First-principles data

Calculations on a C atom (in C6H14N; bonded to H, N and 2 C; one of 2 alike) of the adsorbed product of the step SiH3(NiPr2) → SiH3* + NiPr2* on pristine rutile TiO2(110) (surface concentration Γ = 0.87 nm⁻²) with r2SCAN on r2SCAN+rVV10 geometries (remark: the product may have lower forms) yield a ground-state q_Bader(C) of 0.37 e, a Q_Bader of C (final state, incl. core-hole charge) of -0.72 e and a core-hole-induced increase in the adsorbate's Bader electron count (overestimates CT) of 0.25.